DFT results

orthorhombic antipolar HfO₂ (space group No. 61, Pbca) containing strontium on 3.12% of its cation sites and charge-balancing oxygen vacancies on 1.56% of its O sites, coherent with the (111) plane of the polar phase at +1% biaxial strain, in its own most stable orientation, one SQS supercell (Hf₃₁SrO₆₃) by GGA-PBEsol (remark: not checked against measurements) → shortest edge of the pseudocubic cell 5.035 Å, middle edge of the pseudocubic cell 5.088 Å, longest edge of the pseudocubic cell 5.258 Å
the gas-phase reaction Si(nPr)F3 → SiHF3 + propene by transition-state theory on CCSD(T)//PBE0-D3(BJ) (remark: not checked against measurements) → log10 of the high-pressure rate constant in s⁻¹ (200 °C) -24.7, log10 of the high-pressure rate constant in s⁻¹ (300 °C) -18.0, log10 of the high-pressure rate constant in s⁻¹ (400 °C) -13.4